DFT results

Compound & Space group & System & Method & Remark & Result \\
\hline
AgOs$_2$F$_{12}$ & P-1, no. 2 & - & r2SCAN+rVV10 & - & layer height h from lowest to highest nucleus 7.50 Å; center-to-center distance between adjacent layers in the bulk 8.35 Å; d$_{min}$ (interlayer, atom to atom) 2.79 Å \\
BeZnSn$_2$As$_4$ & I-4, no. 82 & $\mathrm{Al_{Be}}$ defect & HSE06 & - & E(+/0) - E$_{VBM}$ 1.15 eV; E$_{CBM}$ - E(+/0) 0.00 eV \\
Bi$_3$PdO$_7$ & C222$_1$, no. 20 & - & r2SCAN & - & Fermi-level DOS including spin-orbit effects 0.41 per eV per atom \\
CrSbS$_3$ & P2$_1$/m, no. 11 & - & r2SCAN+rVV10 & - & μ_0M_s 0.33 T \\
monoclinic Ga2S3 & Cc & interstitial Ga & DD-RSH-CAM & - & E(-/3-) - E$_{VBM}$ 3.39 eV; E$_{CBM}$ - E(-/3-) 0.13 eV \\
InS & R3m, no. 160 & $\mathrm{V_{In}}$ defect, site at 0 0 0, multiplicity 3, Wyckoff letter a & r2SCAN+rVV10 with HSE06 band edges & further charges may be stable & E(0/-) - E$_{VBM}$ 0.07 eV; E$_{CBM}$ - E(0/-) 1.59 eV \\
La5Ti5O17 & Pnnm & - & r2SCAN & - & nearest-neighbour Ti–O distance 1.80 Å; nearest-neighbour La–O distance 2.41 Å \\
ZnIn$_2$SnP$_4$ & I-42m, no. 121 & $\mathrm{V_{P}}$ defect & DD-RSH-CAM & - & E(+/0) - E$_{VBM}$ 0.86 eV; E$_{CBM}$ - E(+/0) 0.66 eV; E(0/-) - E$_{VBM}$ 0.96 eV; E$_{CBM}$ - E(0/-) 0.56 eV \\
(11-20) Sr$_7$Hf(BO$_3$)$_6$ surface & R-3, no. 148 & terminated by O over half a plane of Sr and Sr & r2SCAN & - & E$_{SS}$ − E$_V$ (filled surface states) 0.35 eV; isotropic surface stress f (tensile positive) 0.6 N/m \\
Ti$_3$O$_3$N$_2$ & Cmcm, no. 63 & $\mathrm{V_{N}}$ defect & r2SCAN with HSE06 band edges & further charges may be stable & PL FWHM (300 K, hole capture, initial charge +1) 0.51 eV \\
(001) K$_2$PO$_3$F surface & Pnma, no. 62 & terminated by K over 2 O & r2SCAN & - & surface energy γ 0.40 J m⁻² \\
BaAgSb & P63/mmc & interstitial H, in the growth that favours it most & r2SCAN+rVV10 with HSE06 band edges & - & formation energy ΔE$_f$ with the Fermi level at the center of the bandgap 0.74 eV \\